Simulation summary

rhombohedral InSbSe2 (space group #166), neutral missing Se atom, Se-rich conditions by r²SCAN+rVV10 (remark: ends as Sb on Se's site beside a vacancy of Sb) => ΔEf 0.48 eV